Computed values

crystal & space group & system & functional & remark & E_form [eV] \\
\hline
SrPd₄Bi₂ & I4/mcm & neutral palladium on the bismuth site (Pd_{Bi}), 28-atom cell, chemical potentials of the pure elements & GGA-PBEsol & doubtful & 1.11 \\
Ba₃FeO₄ & R-3c & neutral argon interstitial (Arᵢ), 32-atom cell, chemical potentials of the pure elements & GGA-PBEsol & - & 3.46 \\
MgCdZn₂O₄ & Pmm2 & neutral zinc monovacancy (V_{Zn}), 32-atom cell, chemical potentials of the pure elements & r²SCAN+D3(BJ)-ATM & - & 6.48 \\
Ti₃Cu₄Ge₂ & P31m & neutral copper on the titanium site (Cu_{Ti}), 27-atom cell, chemical potentials of the pure elements & GGA-PBEsol & - & 1.94 \\
C15 ZrMo₂ & - & neutral zirconium on the molybdenum site (Zr_{Mo}), 24-atom host supercell, Zr-rich regime & LAK & doubtful & 0.65 \\
Ti₂VSi₂Ge & Cmmm & neutral vanadium on the germanium site, 36-atom cell, chemical potentials of the pure elements & DFT-LDA & doubtful: it includes the strain energy of another functional's geometry & 0.75 \\
Al₆PAs₅ & C2 & neutral arsenic monovacancy (V_{As}) (site 3 of 3), 48-atom cell, chemical potentials of the pure elements & optPBE-vdW & - & 3.97 \\
Sn3Si4Ge7 & R3 & neutral Ge vacancy (site 2 of 3), 28-atom cell, from the pure elements & GGA-PBEsol & doubtful: a label or description may not fit the structure that was computed & 2.60 \\
K₂NaInBr₄ & P2/m & neutral sodium monovacancy (V_{Na}), 32-atom cell, chemical potentials of the pure elements & SevenNet-l3i5 (machine-learned potential) & - & 1.85 \\
VNbO₄ & Pmma & neutral native vanadium interstitial, 24-atom cell, chemical potentials of the pure elements & HSE & doubtful: it includes the strain energy of another functional's geometry & 0.83 \\
LaHfRh₂ & P4/mmm & neutral rhodium monovacancy (V_{Rh}), 32-atom cell, chemical potentials of the pure elements & r²SCAN+D3(BJ)-ATM & - & 2.02 \\
Mg₂CdZn₄O₇ & R3m & neutral zinc monovacancy (V_{Zn}) (site 1 of 4), 42-atom cell, chemical potentials of the pure elements & r²SCAN & - & 6.29 \\
KVS₂O₈ & R-3 & neutral sulfur monovacancy (v_{S}), 36-atom cell, chemical potentials of the pure elements & r²SCAN+D3(BJ) & doubtful & 6.36 \\
Pt5Sn & Cmmm & neutral Pt vacancy (site 1 of 3), 36-atom cell, Sn-rich & r²SCAN+SOC & doubtful: it includes the strain energy of another functional's geometry & -0.21 \\
YRuP & P-62m & neutral phosphorus monovacancy (V_{P}) (next to 3 Ru and 6 Y), 27-atom cell, chemical potentials of the pure elements & PET-MAD-S 1.6 (machine-learned potential) & - & 3.98 \\
Ti6FeGe2 & P-62m & neutral Ge vacancy, 27-atom cell, from the pure elements & GGA-PBEsol & - & 3.79 \\
ScPd₅In₂ & I4/mmm & neutral scandium on the indium site (Sc_{In}), 32-atom cell, chemical potentials of the pure elements & rMS-RPBEl & doubtful: it includes the strain energy of another functional's geometry & -1.16 \\
La₆In₂Al & P31m & neutral aluminum on the indium site (Al_{In}), 27-atom cell, chemical potentials of the pure elements & AM05 & doubtful: it includes the strain energy of another functional's geometry & 0.45 \\
V₃AlC₂ & P6₃/mmc & neutral aluminum on the vanadium site (Al_{V}) (3-fold site), 48-atom cell, chemical potentials of the pure elements & r²SCAN & - & 1.66 \\
Zn₅S₃Te₂ & Cm & neutral tellurium on the sulfur site (Te_{S}) (site 1 of 3), 30-atom cell, chemical potentials of the pure elements & r²SCAN+D4+SOC & doubtful: it includes the strain energy of another functional's geometry & 0.80 \\
Ga3Al3PAs5 & Pm & neutral Al interstitial, 24-atom cell, from the pure elements & GGA-PBEsol & doubtful & 2.35 \\
Zn₂PBr & I-42d & neutral phosphorus on the bromine site (P_{Br}), 32-atom cell, chemical potentials of the pure elements & r²SCAN+rVV10 & - & 3.17 \\
Sc4RuIr3 & I4/mmm & neutral Ru vacancy, 32-atom cell, from the pure elements & r²SCAN & - & 1.41 \\
Y₂IrRh & P4/mmm & neutral yttrium on the iridium site (Y_{Ir}), 32-atom cell, chemical potentials of the pure elements & HSE & doubtful: it includes the strain energy of another functional's geometry & 3.04 \\